Computed values

formula, space group, system, method, remark, result, experiment
monoclinic KReO4, C2/c, -, GW (G₀W₀@r2SCAN), -, theoretical widest gap near the Fermi level 7.078 eV; theoretical gap between filled and empty levels 7.078 eV, -
rhombohedral K3WO3F3, R3, "substitutional rubidium impurity at the potassium site (site 2 of 3), on 1 of 12 sublattice sites", DFT (PBEsol), -, theoretical widest gap near the Fermi level 4.553 eV; theoretical gap between filled and empty levels 4.553 eV, "undoped K3WO3F3 (phase not stated): band gap 4.3 eV (single crystal, inter-band transition energy)"
orthorhombic Ag3PSe4, Pmn2_1, "substitutional ruthenium impurity at the phosphorus site, on 1 of 4 sublattice sites", HSE06 hybrid DFT, doubtful, theoretical widest gap near the Fermi level 0.723 eV, -
monoclinic SbAs3Te6, P2_1/m, "substitutional sulfur impurity at the antimony site, on 1 of 4 sublattice sites", r2SCAN+D3(BJ), -, theoretical widest gap near the Fermi level 0.420 eV; theoretical gap between filled and empty levels 0.000 eV, -
Rb2Po3, Cc, "Ba substituting for Rb (site 2 of 2), 1 in 12", HSE06 hybrid DFT, "doubtful: the k-mesh, or the interpolation on it, may be too coarse", theoretical widest gap near the Fermi level 0.577 eV, -
rhombohedral RbScTe2, R3m, "substitutional sulfur impurity at the tellurium site (site 2 of 2), on 1 of 14 sublattice sites", HSE06 hybrid DFT, -, theoretical widest gap near the Fermi level 1.779 eV; theoretical gap between filled and empty levels 1.779 eV, -
tetragonal Cu2TlInS4, I-4, "substitutional silicon impurity at the thallium site, on 1 of 4 sublattice sites", HSE06 hybrid DFT, -, theoretical widest gap near the Fermi level 0.624 eV; theoretical gap between filled and empty levels 0.000 eV, -
monoclinic Ti3GeO8, P2, "neutral titanium vacancy (site 1 of 3), simulation box of 24 atoms", HSE06 hybrid DFT, -, theoretical widest gap near the Fermi level 1.635 eV; theoretical gap between filled and empty levels 1.635 eV; net spin moment of the cell 4 μB; largest spin moment on one atom 0.799 μB, -